Formula & Symmetry & Case & Method & Remark & Result \\
\hline
YAl₃N₄ & No. 8 & Al-site Cr, ordered alloy, Wyckoff position 2a, coordinated by 4 N at an average distance of 1.95 Å & r2SCAN meta-GGA & - & Bader charge on Cr for defect charge state q = +3 1.86 e; Bader charge on Cr for defect charge state q = +2 1.80 e; Bader charge on Cr for defect charge state q = +1 1.70 e; Bader charge on Cr for defect charge state q = 0 1.53 e; Bader charge on Cr for defect charge state q = -1 1.25 e \\
Si2ON2 & Cmc21 & interstitial Cr & r2SCAN meta-GGA & - & Bader charge on Cr for defect charge state q = +2 1.42 e; Bader charge on Cr for defect charge state q = +1 0.93 e; Bader charge on Cr for defect charge state q = -2 0.42 e \\
Cr_Mo–H_ad complex in free-standing monolayer 2H-MoS₂ & - & - & HSE06 hybrid DFT & such sites, shapes and spins missed their lab check & Cr Bader charge, charge state 0 1.21 e; nearest-neighbour H–S distance in charge state 0 1.35 Å; height of hydrogen above the surface atomic plane of the 2D layer (charge state 0) 1.11 Å; H Bader charge, charge state 0 0.03 e; total spin moment, charge state -1 2 μB; nearest-neighbour Cr–S distance in charge state -1 2.27 Å \\
alpha-Si₃N₄ & - & Si-site Cr, Wyckoff 6c, CN = 4 (N), d_avg = 1.74 Å & r2SCAN meta-GGA & - & Bader charge on Cr for defect charge state q = +2 1.93 e; Bader charge on Cr for defect charge state q = +1 1.89 e; Bader charge on Cr for defect charge state q = 0 1.80 e; Bader charge on Cr for defect charge state q = -1 1.65 e; Bader charge on Cr for defect charge state q = -2 1.36 e \\
4H-SiC & No. 186 & C-site Cr, lattice site of multiplicity 2 and Wyckoff letter a, bonded to 4 Si, bond lengths averaging 1.89 Å & r2SCAN meta-GGA & - & Bader charge on Cr for defect charge state q = +3 0.53 e; Bader charge on Cr for defect charge state q = +1 0.30 e; Bader charge on Cr for defect charge state q = 0 -0.20 e; Bader charge on Cr for defect charge state q = -1 -0.29 e \\
GeSi₃ & No. 115 & interstitial Cr atom, ordered phase of the alloy & r2SCAN meta-GGA & may be far off, from a poor partition & Bader charge on Cr for defect charge state q = +1 0.77 e; Bader charge on Cr for defect charge state q = 0 0.71 e \\
ScAl7N8 & Cm & interstitial Cr, an ordered alloy & r2SCAN meta-GGA & - & Bader charge on Cr for defect charge state q = +4 1.60 e; Bader charge on Cr for defect charge state q = +3 1.43 e; Bader charge on Cr for defect charge state q = +2 1.00 e; Bader charge on Cr for defect charge state q = +1 0.60 e; Bader charge on Cr for defect charge state q = 0 0.09 e; Bader charge on Cr for defect charge state q = -1 -0.43 e \\
monoclinic HfO₂ & No. 14 & interstitial Cr atom & r2SCAN meta-GGA & this charge state isn't settled & Bader charge on Cr for defect charge state q = -1 0.72 e \\
unpassivated Cr₂O₃(011̄2) surface & - & top Cr atom (originally bonded to 5 O) carrying 2 hfac (the surface has 2 H on its O atoms), in-plane supercell area: 1.32 nm2 & r²SCAN+rVV10 & a state may be metastable; crowded by its periodic images & atoms-in-molecules (AIM) Bader charge of Cr 1.88 e; total ligand charge from Bader analysis -1.56 e; outward shift of the Cr atom 1.20 Å; minimum Cr-surface bond length 1.90 Å; number of unbroken bonds between the Cr atom and the surface 3 \\
alpha-AlF₃ & No. 167 & interstitial Cr atom & r2SCAN meta-GGA & the guest may have taken a host atom's site; may be far off, from a poor partition & Bader charge on Cr for defect charge state q = +3 2.06 e; Bader charge on Cr for defect charge state q = -1 0.68 e; Bader charge on Cr for defect charge state q = -2 -0.13 e \\
rhombohedral BaTiO₃ & No. 160 & interstitial Cr atom & r2SCAN meta-GGA & - & Bader charge on Cr for defect charge state q = +6 2.09 e; Bader charge on Cr for defect charge state q = +5 1.98 e; Bader charge on Cr for defect charge state q = +4 1.85 e; Bader charge on Cr for defect charge state q = +3 1.66 e; Bader charge on Cr for defect charge state q = +2 1.38 e \\